Calculations on ZnNaAs [P4/nmm, no. 129] ((001) in-plane biaxial strain of -2.25%, no out-of-plane cell relaxation) with DFT (PBEsol) yield a total energy per atom referenced to zero strain of 8.653 meV/atom and an average in-plane stress (tensile positive) of -2.972 GPa.
With GFN1-xTB (tight binding), we obtain for zinc-blende AlP [F-43m] (+2% uniaxial strain along [001]) a total energy per atom referenced to zero strain of 1.837 meV/atom and an axial stress under uniaxial loading (tensile positive) of 1.374 GPa.